Ge-site Rh in zinc blende Ge0.5Si0.5 (#216) (ordered model, neutral, 1 unpaired electron) was studied in r²SCAN (remark: rough, as its electronic state depends on the k-points), where its rhodium–silicon distance for the 3 closest silicon neighbors equals 2.30 Å, its k_stretch(Rh–Si) for the 3 nearest Si atoms equals 8.9 eV/Å², its distance between Rh and its 4th closest Si neighbour equals 2.33 Å and its Rh–Si stretching force constant for the 4th nearest Si atom equals 8.4 eV/Å².